According to ωB97X-D3(BJ), gaseous WCl(OH)⁻ (quartet, anion of: chloro(hydroxo)tungsten) has a tungsten–chlorine distance of 2.374 Å, a tungsten–oxygen distance of 1.946 Å and a Cl-W-O bond angle of 177 deg.
At the ωB97X-D3(BJ) level, the entrance-channel complex of the gas-phase WCl5 + Si(NH2)4 → W(NH2)Cl4 + SiCl(NH2)3 reaction (doublet; second reactant: a molecular model of an amino group; surface modeled: silicon nitride) shows a W-Cl internuclear distance for the bond broken in going from reactants to products of 2.34 Å, a Mayer bond order (MBO) of the W–Cl bond cleaved during the reaction of 1.02, a Si-N internuclear distance for the bond broken in going from reactants to products of 1.81 Å, a Mayer bond order (MBO) of the Si–N bond cleaved during the reaction of 0.86, a W–N separation for the bond created by the reaction of 2.25 Å and a W-N MBO (bond formed on reaction) of 0.52.
At the ωB97X-D3(BJ) level, gaseous WCl5(AsH3)⁻ (triplet, anion of: (arsine)pentachlorotungsten) shows a centre-to-ligand W–Cl distance of 2.362 Å, a tungsten–arsenic distance of 2.569 Å, a smallest As–W–Cl bond angle of 83 deg, a largest angle subtended at W by As and Cl of 177 deg, a smallest ∠(Cl–W–Cl) of 89 deg and a widest angle at tungsten between two W–Cl bonds of 172 deg.
According to ωB97X-D3(BJ), the gas-phase protolysis WO2Cl2 + N2H4 → WO2(NH2NH)Cl + HCl has an internuclear separation of the reacting W–Cl bond in the first reactant of 2.25 Å, a MBO of the reacting W–Cl bond in reactant 1 of 1.09, a Hirshfeld charge of W in the first reactant of 0.78 e, a H–N bond length (reacting bond, second reactant) of 1.02 Å and a Mayer bond order in reactant 2 of the H–N bond involved in the reaction of 0.99.
According to ωB97X-D3(BJ), the reactant complex of the gas-phase abstraction WO2Cl2 + SiH3 → WO2Cl + SiH3Cl (doublet) has a W-Cl internuclear distance for the bond broken in going from reactants to products of 2.31 Å, a Mayer bond order (MBO) of the W–Cl bond cleaved during the reaction of 0.96, a Si–Cl separation for the bond created by the reaction of 3.05 Å and a Si-Cl MBO (bond formed on reaction) of 0.11.
At the ωB97X-D3(BJ) level, the metathesis reaction WOF4 + AlCl3 → WOClF3 + AlCl2F in the gas phase shows an interatomic distance R(W-Cl) of the newly created bond in the first product of 2.27 Å, a W-Cl Mayer BO (bond formed, product 1) of 1.13, a Hirshfeld charge q(W) in the first product of 0.92 e, a newly formed Al–F bond distance in product 2 of 1.64 Å, a MBO of the newly formed Al–F bond in product 2 of 1.15 and a Hirshfeld charge on Al in the second product of 0.64 e.
At the ωB97X-D3(BJ) level, the exit-channel complex of the gas-phase WOCl4 + Al(CH3)3 → WO(CH3)Cl3 + Al(CH3)2Cl ligand exchange (singlet) shows a W-Cl internuclear distance for the bond broken in going from reactants to products of 2.68 Å, a Mayer bond order (MBO) of the W–Cl bond cleaved during the reaction of 0.44, an Al-C internuclear distance for the bond broken in going from reactants to products of 3.73 Å, a Mayer bond order (MBO) of the Al–C bond cleaved during the reaction of 0.00, a W–C separation for the bond created by the reaction of 2.13 Å and a W-C MBO (bond formed on reaction) of 1.09.
At the ωB97X-V level, the transition state of the gas-phase reaction WCl5 + Si(NH2)4 → W(NHSi(NH2)3)Cl4 + HCl (doublet path, step 2 of 2; second reactant: a molecular model of an amino group; surface modeled: silicon nitride) (remark: another of the model's groups binds in the highest saddle, which may lie too low) shows a W-Cl internuclear distance for the bond broken in going from reactants to products of 4.08 Å, a Mayer bond order (MBO) of the W–Cl bond cleaved during the reaction of 0.07, a H-N internuclear distance for the bond broken in going from reactants to products of 1.09 Å, a Mayer bond order (MBO) of the H–N bond cleaved during the reaction of 0.70, a W–N separation for the bond created by the reaction of 2.16 Å and a W-N MBO (bond formed on reaction) of 0.70.
At the ωB97X-D3(BJ) level, the gas-phase reaction WCl5 + cyclo[CH2SiH2CH2SiH2] → W(CH2SiH2CH2SiH2Cl)Cl4 (second reactant: a molecular model of a carbosilane ring of two Si; surface modeled: a low-k organosilicate) shows a r_W–Cl (broken bond, product geometry) of 6.50 Å, a Mayer's bond order for the ruptured tungsten-chlorine bond in the reaction product of 0.00, a d(W–C) of the new bond in the product of 2.03 Å, a Mayer's bond order for the new tungsten-carbon bond in the reaction product of 1.12, a d(Si–Cl) of the new bond in the product of 2.06 Å and a Mayer's bond order for the new silicon-chlorine bond in the reaction product of 1.12.
According to ωB97X-D3(BJ), the TS for gas-phase protolytic ligand exchange between WCl5 and (CH3)2NNH2 forming W(CH3N(CH3)NH)Cl4 with release of HCl (doublet path) has a bond-breaking W···Cl distance of 2.68 Å, a MBO of the breaking W–Cl bond of 0.48, a bond-breaking H···N distance of 1.38 Å, a MBO of the breaking H–N bond of 0.26, a W-N distance (forming bond) of 2.10 Å and a Mayer bond order (MBO) of the W–N bond being formed of 1.28.
At the ωB97X-D3(BJ) level, the gas-phase reaction of WCl5 with (CH3)3CNH2 to form W((CH3)3CNH)Cl4 by proton transfer and HCl elimination shows an internuclear separation of the reacting W–Cl bond in the first reactant of 2.30 Å, a MBO of the reacting W–Cl bond in reactant 1 of 1.10, a Hirshfeld charge of W in the first reactant of 0.51 e, a H–N bond length (reacting bond, second reactant) of 1.02 Å and a Mayer bond order in reactant 2 of the H–N bond involved in the reaction of 0.99.
At the ωB97X-D3(BJ) level, the exit-channel complex of the gas-phase WO2Cl2 + AlH3 → WH(O)2Cl + AlH2Cl ligand exchange (singlet) shows a W-Cl internuclear distance for the bond broken in going from reactants to products of 2.63 Å, a Mayer bond order (MBO) of the W–Cl bond cleaved during the reaction of 0.45, an Al-H internuclear distance for the bond broken in going from reactants to products of 3.72 Å, a Mayer bond order (MBO) of the Al–H bond cleaved during the reaction of 0.00, a W–H separation for the bond created by the reaction of 1.70 Å and a W-H MBO (bond formed on reaction) of 0.97.
According to ωB97X-D3(BJ), the transition structure of the gas-phase WCl5 + Si(OH)(CH3)(OSiH3)2 → W(OSi(CH3)(OSiH3)2)Cl4 + HCl reaction (doublet path; second reactant: a molecular model of a silanol beside a methyl; surface modeled: a low-k organosilicate) has a bond-breaking W···Cl distance of 2.60 Å, a MBO of the breaking W–Cl bond of 0.51, a bond-breaking H···O distance of 1.29 Å, a MBO of the breaking H–O bond of 0.31, a W-O distance (forming bond) of 1.96 Å and a Mayer bond order (MBO) of the W–O bond being formed of 0.78.
According to ωB97X-V, the TS for the homogeneous vapor-phase exchange of ligands that converts WCl6 and BH3 into WHCl5 and BH2Cl (singlet path, step 1 of 2) has a W-Cl internuclear distance for the bond broken in going from reactants to products of 2.42 Å, a Mayer bond order (MBO) of the W–Cl bond cleaved during the reaction of 0.77, a B-H internuclear distance for the bond broken in going from reactants to products of 1.21 Å, a Mayer bond order (MBO) of the B–H bond cleaved during the reaction of 0.86, a W–H separation for the bond created by the reaction of 2.89 Å and a W-H MBO (bond formed on reaction) of 0.11.
According to ωB97X-V, the TS for the homogeneous vapor-phase exchange of ligands that converts WOCl4 and Zn(C2H5)2 into WO(C2H5)Cl3 and Zn(C2H5)Cl (singlet path) has a bond-breaking W···Cl distance of 2.45 Å, a MBO of the breaking W–Cl bond of 0.72, a bond-breaking Zn···C distance of 2.16 Å, a MBO of the breaking Zn–C bond of 0.45, a W-C distance (forming bond) of 2.49 Å and a Mayer bond order (MBO) of the W–C bond being formed of 0.54.
According to ωB97X-D3(BJ), the exit-channel complex of the gas-phase WO2Cl2 + Al(CH3)3 → WO2(CH3)Cl + Al(CH3)2Cl ligand exchange (singlet) has a W-Cl internuclear distance for the bond broken in going from reactants to products of 2.53 Å, a Mayer bond order (MBO) of the W–Cl bond cleaved during the reaction of 0.55, an Al-C internuclear distance for the bond broken in going from reactants to products of 4.45 Å, a Mayer bond order (MBO) of the Al–C bond cleaved during the reaction of 0.00, a W–C separation for the bond created by the reaction of 2.11 Å and a W-C MBO (bond formed on reaction) of 1.07.
According to ωB97X-D3(BJ), gaseous WClBr4⁻ (triplet, anion of: tetrabromochlorotungsten) has a tungsten–chlorine distance of 2.275 Å, a minimum W–Br distance between central atom and ligand of 2.422 Å, a maximum centre-to-ligand W–Br distance of 2.527 Å, a smallest ∠(Br–W–Br) of 90 deg, a widest angle at tungsten between two W–Br bonds of 180 deg and a smallest Br–W–Cl bond angle of 90 deg.
At the PBE0-D3(BJ) level, gaseous WCl3 shows a W-Cl bond length (central atom to ligand) of 2.238 Å, a central W atomic charge from intrinsic atomic orbitals of 0.95 e and a net Bader charge on the W center of 1.61 e.
According to ωB97X-D3(BJ), an intermediate formed when WO2Cl2 undergoes gas-phase ligand exchange with AlH3 to yield WH(O)2Cl and AlH2Cl (singlet, with both the old and the new bonds) has a W-Cl internuclear distance for the bond broken in going from reactants to products of 2.52 Å, a Mayer bond order (MBO) of the W–Cl bond cleaved during the reaction of 0.49, an Al-H internuclear distance for the bond broken in going from reactants to products of 1.72 Å, a Mayer bond order (MBO) of the Al–H bond cleaved during the reaction of 0.42, a W–H separation for the bond created by the reaction of 1.83 Å and a W-H MBO (bond formed on reaction) of 0.48.
At the ωB97X-D3(BJ) level, the reaction of WCl6 with HI to form WCl5I and HCl in the gas phase shows an internuclear separation of the reacting W–Cl bond in the first reactant of 2.27 Å, a MBO of the reacting W–Cl bond in reactant 1 of 1.17, a Hirshfeld charge of W in the first reactant of 0.57 e, a H–I bond length (reacting bond, second reactant) of 1.61 Å and a Mayer bond order in reactant 2 of the H–I bond involved in the reaction of 0.99.
According to ωB97X-D3(BJ), the metathesis reaction WF6 + SiCl4 → WClF5 + SiCl3F in the gas phase has an interatomic distance R(W-Cl) of the newly created bond in the first product of 2.26 Å, a W-Cl Mayer BO (bond formed, product 1) of 1.21, a Hirshfeld charge q(W) in the first product of 0.91 e, a newly formed Si–F bond distance in product 2 of 1.58 Å, a MBO of the newly formed Si–F bond in product 2 of 1.18 and a Hirshfeld charge on Si in the second product of 0.42 e.
At the ωB97X-D3(BJ) level, the transition state of the gas-phase ligand exchange WOCl4 + SiH3N(CH3)2 → WO(N(CH3)2)Cl3 + SiH3Cl (singlet path) shows a bond-breaking W···Cl distance of 2.65 Å, a MBO of the breaking W–Cl bond of 0.42, a bond-breaking Si···N distance of 2.18 Å, a MBO of the breaking Si–N bond of 0.44, a W-N distance (forming bond) of 2.09 Å and a Mayer bond order (MBO) of the W–N bond being formed of 0.72.
At the ωB97X-D3(BJ) level, the gas-phase abstraction WCl6 + H → WCl5 + HCl shows an internuclear separation of the reacting W–Cl bond in the first reactant of 2.27 Å, a MBO of the reacting W–Cl bond in reactant 1 of 1.17 and a Hirshfeld charge of W in the first reactant of 0.57 e.
At the ωB97X-D3(BJ) level, the gas-phase ligand exchange WOCl4 + Si2H6 → WH(O)Cl3 + SiH3SiH2Cl shows an internuclear separation of the reacting W–Cl bond in the first reactant of 2.28 Å, a MBO of the reacting W–Cl bond in reactant 1 of 1.10, a Hirshfeld charge of W in the first reactant of 0.69 e, a Si–H bond length (reacting bond, second reactant) of 1.49 Å, a Mayer bond order in reactant 2 of the Si–H bond involved in the reaction of 0.95 and a reaction-site Si charge in the second reactant from Hirshfeld population analysis of 0.2 e.
At the ωB97X-D3(BJ) level, WO2Cl2 + SiCl2 → WO2(SiCl3)Cl (insertion, gas phase) shows an internuclear separation of the reacting W–Cl bond in the first reactant of 2.25 Å, a MBO of the reacting W–Cl bond in reactant 1 of 1.09 and a Hirshfeld charge of W in the first reactant of 0.78 e.
According to ωB97X-D3(BJ), the product complex for the gas-phase abstraction reaction WO2Cl2 + H → WO2Cl + HCl (doublet) has a W-Cl internuclear distance for the bond broken in going from reactants to products of 2.56 Å, a Mayer bond order (MBO) of the W–Cl bond cleaved during the reaction of 0.43, a H–Cl separation for the bond created by the reaction of 1.30 Å and a H-Cl MBO (bond formed on reaction) of 0.90.
At the ωB97X-D3(BJ) level, the reactant adduct in the vapor-phase ligand-exchange step WOCl4 + Al(C2H5)3 → WO(C2H5)Cl3 + Al(C2H5)2Cl (singlet) shows a W-Cl internuclear distance for the bond broken in going from reactants to products of 2.45 Å, a Mayer bond order (MBO) of the W–Cl bond cleaved during the reaction of 0.65, an Al-C internuclear distance for the bond broken in going from reactants to products of 2.06 Å, a Mayer bond order (MBO) of the Al–C bond cleaved during the reaction of 0.65, a W–C separation for the bond created by the reaction of 2.57 Å and a W-C MBO (bond formed on reaction) of 0.41.
According to ωB97X-D3(BJ), the product complex of the gas-phase ligand exchange WOCl4 + Al(N(CH3)2)3 → WO(N(CH3)2)Cl3 + Al(N(CH3)2)2Cl (singlet) has a W-Cl internuclear distance for the bond broken in going from reactants to products of 2.69 Å, a Mayer bond order (MBO) of the W–Cl bond cleaved during the reaction of 0.42, an Al-N internuclear distance for the bond broken in going from reactants to products of 3.63 Å, a Mayer bond order (MBO) of the Al–N bond cleaved during the reaction of 0.00, a W–N separation for the bond created by the reaction of 1.92 Å and a W-N MBO (bond formed on reaction) of 1.36.
According to ωB97X-D3(BJ), the TS of the protolysis WCl6(g) + N2H4(g) → W(NH2NH)Cl5(g) + HCl(g) (singlet path) has a bond-breaking W···Cl distance of 3.48 Å, a MBO of the breaking W–Cl bond of 0.28, a bond-breaking H···N distance of 1.19 Å, a MBO of the breaking H–N bond of 0.53, a W-N distance (forming bond) of 2.16 Å and a Mayer bond order (MBO) of the W–N bond being formed of 0.84.
At the ωB97X-D3(BJ) level, the gas-phase TS connecting the reactants WCl5 and HOSiH2OSiH2OH with the products W(OSiH2OSiH2OH)Cl4 and HCl (doublet path; second reactant: a molecular model of a pair of neighbouring silanols; surface modeled: silica) shows a bond-breaking W···Cl distance of 2.58 Å, a MBO of the breaking W–Cl bond of 0.54, a bond-breaking H···O distance of 1.29 Å, a MBO of the breaking H–O bond of 0.31, a W-O distance (forming bond) of 1.97 Å and a Mayer bond order (MBO) of the W–O bond being formed of 0.77.
At the ωB97X-D3(BJ) level, the reaction of WOCl4 with HCOOH to form WO(HCOO)Cl3 and HCl in the gas phase shows an internuclear separation of the reacting W–Cl bond in the first reactant of 2.28 Å, a MBO of the reacting W–Cl bond in reactant 1 of 1.10, a Hirshfeld charge of W in the first reactant of 0.69 e, a H–O bond length (reacting bond, second reactant) of 0.97 Å and a Mayer bond order in reactant 2 of the H–O bond involved in the reaction of 0.95.
According to ωB97X-D3(BJ), the exit-channel complex of the gas-phase WO2Cl2 + Zn(C2H5)2 → WO2(C2H5)Cl + Zn(C2H5)Cl ligand exchange (singlet) has a W-Cl internuclear distance for the bond broken in going from reactants to products of 2.70 Å, a Mayer bond order (MBO) of the W–Cl bond cleaved during the reaction of 0.39, a Zn-C internuclear distance for the bond broken in going from reactants to products of 4.06 Å, a Mayer bond order (MBO) of the Zn–C bond cleaved during the reaction of 0.00, a W–C separation for the bond created by the reaction of 2.11 Å and a W-C MBO (bond formed on reaction) of 1.03.